Simulation summary

HSE06, as a correction to r²SCAN+rVV10 predicts that the (01-18) surface of CuPt-ordered GaAlAs2 in R3m has an ionisation energy by HSE06 of 5.53 eV and an electron affinity by HSE06 of 3.76 eV.